Within MS-B86bl, a (010) film of Ti5TaCo6 (about 12 Å thick ({110} on the underlying cubic axes)) (remark: doubtful) is found to have a work function of 4.02 eV.
Zn3MgHg2SSe5 (Cm, monoclinic) was studied in HSE12 (remark: doubtful: it includes the strain energy of another functional's geometry), where its energy of mixing from Hg2Zn4SSe5 and Hg2Mg4SSe5 in the Cm structure equals 0.076 meV/atom.
Within r2SCAN+rVV10, a (100) slab of CoTeO3 (Pnma, orthorhombic) (thickness t = 12.0 Å) (remark: not the ground state) is found to have a largest spin moment on one atom of 2.645 μB.
A neutral vacancy on the copper sublattice in CuPtTe4 (P2/m, monoclinic) (48-site supercell, all Δμ = 0 relative to the elemental phases) was studied in PET-MAD-S 1.6 (machine-learned potential), where its defect formation energy equals 0.67 eV.
Within r²SCAN, antimony incorporated on the phosphorus sublattice (next to 3 Mo and 3 Ta) in Mo4NbTaP6 (P-6m2, hexagonal) (1 out of 18) is found to have a substitution energy of 2.75 eV.
ordered Cd0.25Zn0.75Te (P-4m2, tetragonal) was studied in r²SCAN, where its lattice constant a equals 4.388 Å and its lattice constant c equals 12.52 Å.
Sulfur incorporated on the boron sublattice in Co4UB (P6/mmm, hexagonal) (with 16.7% sulfur) was studied in r²SCAN (remark: doubtful), where its density of states within about 0.4 eV of the Fermi level equals 0.889 states/eV per atom, its spin polarisation near the Fermi level equals -50.72 %, its net spin moment of the cell equals 6.289 μB and its largest spin moment on one atom equals 2.360 μB.
Within MS1, Ba3RuN3 (P63/m) is found to have a density of states within about 0.4 eV of the Fermi level of 0.715 states/eV per atom.
A (010) slab of Ga5InMg6 (C2/m, monoclinic) (thickness t = 12.9 Å) was studied in PBEsol, where its work function equals 3.87 eV.
Within HSE06@PBE, a (11-20) slab of Zn3S2Se (P3m1, trigonal) (thickness t = 3.9 Å) is found to have an ionization energy of 6.79 eV.
MoZrHfS6 (P312, trigonal) was studied in r2SCAN+D3(BJ), where its density equals 5.029 g/cm³, its mean distance to the nearest neighbour equals 2.466 Å, its lattice constant a equals 6.053 Å, its lattice constant c equals 5.807 Å, its mean distance from Zr to its 6 nearest neighbours equals 2.548 Å and its mean distance from Mo to its 6 nearest neighbours equals 2.447 Å.
Within r²SCAN, a neutral vacancy on the arsenic sublattice in RuAsO4 (I41md, tetragonal) (24-site supercell, all Δμ = 0 relative to the elemental phases) is found to have a defect formation energy of 2.85 eV.